{"compound": "uncovered cubic TaN(100) in a distorted form", "system": "reaction Ta(NMe2)5 → Ta(NMe2)4* + NMe2* (Ta(NMe2)5 = pentakis(dimethylamido)tantalum) at a full inhibitor layer of acetic acid (bound by AcOH → C2H3O2* + ½ H2; 5.2 per nm²), less one molecule per cell,, cell footprint 1.54 nm²", "method": "r²SCAN+rVV10", "remark": "not checked against measurements; from a constrained structure, not a true saddle; the ideal slab's distortion is peculiar to this cell", "transition-state level, with the zero of energy at the separated reactants [eV]": 0.44, "E_TS − E_IS, with the adsorbed state as initial state (IS) [eV]": 1.65, "inhibitor-induced shift in transition-state energy (inhibited minus uninhibited surface, each at its best site) [eV]": 3.17}